{"compound": "zinc molybdenum oxide Zn3MoO6", "space_group": "P-421m", "method": "r²SCAN+rVV10", "magnetic moment [μB/atom]": 0.00}
{"compound": "PbGd4Se3", "space_group": "I4/mmm", "method": "r²SCAN+rVV10", "remark": "100% if the elements aren't told apart", "share of the equilibrium shape on its main form of face [%]": 68}